First-principles data

Calculations on the band of the O-H stretch of hydrogen-bonded OH bonded to Si (one mode per cell) at the reacting site before the step O-HfCl3* + MeNH2 → O-HfCl2(NHMe)* + HCl (earlier: HfCl4 binds at O-H and loses Cl as HCl) on α-cristobalite SiO$_2$(101) with a single-silanol density of 4.9 nm⁻² (1.6 nm² cell) with r2SCAN+rVV10 (remark: not checked against measurements) yield an IR intensity per cell from the dynamic dipole normal to the surface of 110 km/mol.